When a ferroelectric Pca2_1 Hf0.5Zr0.5O2(001) film sandwiched between Ti(0001) electrodes under short-circuit conditions (8 cation planes thick, ordered alloy, hcp Ti strained to fit the film, abrupt single-domain model, polarization counted from cubic fluorite, at the interface that the polarization points away from) is calculated with r2SCAN+rVV10 (remark: not checked against measurements; the film became distorted at an interface), the areal density of contacts from the film's Zr to the electrode's Ti is 12.6 per nm², the shortest length of contacts from the film's Zr to the electrode's Ti is 2.96 Å and the mean length of contacts from the film's Zr to the electrode's Ti is 3.35 Å.